In the lab, unstrained CaS (NaCl type, Fm-3m) shows a band gap of 4.43 eV (single crystal, 2 K, indirect, X conduction band to Gamma valence band).
Q: What does PBEsol give for rock-salt CaS (Fm-3m) (+2.4% uniaxial strain along [001])?
A: The theoretical band gap is 2.19 eV.

Q: What does PBEsol give for hexagonal niobium diboride?
A: The compression modulus is 303 GPa.